{"formula": "orthorhombic LiH2OBr", "sg": "Cmcm, #63", "xc": "DFT (PBEsol)", "static permittivity": 9.1}